First-principles data

According to RPBE on rescaled r2SCAN geometries, F trapped at a vacancy of N in Ta$_{4}$N$_{3}$ (I4/mmm) (most stable of the nonequivalent N vacancy sites) (remark: not checked against measurements; includes the vacancy's move to another kind of site) has a log10 of the vacancies per host atom needed to trap half of the F (100 °C) of -12.1, a log10 of the vacancies per host atom needed to trap half of the F (400 °C) of -6.7 and a log10 of the vacancies per host atom needed to trap half of the F (800 °C) of -4.2.
At the DD-PBE0 on HSE06 geometries level, a nearest-neighbor $\mathrm{Zn_{Al}}$–$\mathrm{Ga_{Al}}$ pair in α-Al$_{2}$O$_{3}$ (R-3c) (charge 0, spin 1/2, about C1 symmetry, nucleus: Al with 6 O at 1.83 to 1.98 Å, 1.88 Å from the atom with the most spin) (remark: HSE06, which gave the structure, may spread the hole too far) shows a quadrupole coupling eQVzz/h of ²⁷Al of -2.55 MHz and a net spin on the atom (in its Voronoi cell) of -0.007 electrons.
At the PBEsol on HSE06 geometries level, a nearest-neighbor $\mathrm{Sc_{Al}}$–$\mathrm{Ge_{Al}}$ pair in wurtzite AlN (P6$_{3}$mc) (charge 0, spin 1/2, about C1 symmetry, nucleus: N with 2 Al at 1.84 to 1.86 Å, 1 Ge at 1.89 Å and 1 Sc at 2.08 Å, 1.89 Å from the atom with the most spin) (remark: this charge is never the stable one; the sign means little, as η is near 1) shows a quadrupole coupling eQVzz/h of ¹⁴N of 1.88 MHz.
At the DFT-PBEsol level, Pca2₁ ZrO$_{2}$ with Y on 6.25% and V on 6.25% of the cation sites (no applied stress, random alloy modelled by one Zr$_{28}$Y$_{2}$V$_{2}$O$_{64}$ SQS, single-domain, axis convention: 1 the longest axis, 3 parallel to P on the fluorite-referenced branch) (remark: not checked against measurements) shows an elastic constant C44 of 67 GPa, an elastic constant C55 of 58 GPa and an elastic constant C66 of 71 GPa.